Calculated properties

According to mBEEF, the (100) CsSbF₄ surface [C2] (thickness t = 15.1 Å) has a calculated band gap of 4.83 eV.
According to r²SCAN, S substituting for N in K3N [P63/mcm] (1 in 6) has a density of states within about 0.4 eV of the Fermi level of 0.779 states/eV per atom.
At the r2SCAN+SOC level, the (101̄0) Hf₂ZrC₂N surface [P3̄m1] (thickness t = 5.6 Å) shows a density of states within about 0.2 eV of the Fermi level of 0.527 states/eV per atom.
At the DFT-LDA level, the (100) In₄GaP₄As surface [Imm2] (thickness t = 6.2 Å) shows an electron affinity of 4.86 eV.
At the PBEsol+DMFT level, a (110) film of Cs2TlMnCl6 (about 8 Å thick (on the ordered crystal's own axes), with F for the outermost Cl) shows a calculated band gap of 1.62 eV.
According to r²SCAN, Mn2FeCo [Pmm2] has a lattice constant a of 2.441 Å, a lattice constant b of 3.883 Å and a lattice constant c of 4.262 Å.
At the GGA-PBEsol level, AmCl₃ [P6₃/m] (remark: doubtful) shows a density of states within about 0.2 eV of the Fermi level of 1.858 states/eV per atom and a spin polarisation near the Fermi level of 100 %.
According to HSE, the (100) CuHg₂BS₄ surface [I4̄] (thickness t = 5.4 Å) has a calculated smallest direct gap of 2.987 eV.